formula  symmetry  system  functional  remark  surface energy σ [J/m^2]
Lu₆MgPt₇ (112̄0) surface  R3̄, #148  -  r2SCAN  -  1.29
CaZnO2  Pnma  (101) surface  r2SCAN  -  1.04
Mg₄Sc₅In₃S₁₆ (101̄4) surface  R3̄m, #166  -  r2SCAN+rVV10  -  0.73
Sn₉Sb₆OSe₂ (101̄1) surface  P31m, #157  -  r2SCAN  may be polar  0.32